Task: estimate the PBEsol result for rhombohedral Al2CdO6Zn2 (R3m) (remark: doubtful: it includes the strain energy of another functional's geometry).
Answer: heat of formation -2.03 eV/atom